Sr2PdGa10 (I4/mmm), Ba substituting for Sr, 1 in 4; r2SCAN meta-GGA; density of states within about 0.4 eV of the Fermi energy: 0.273 states/eV per atom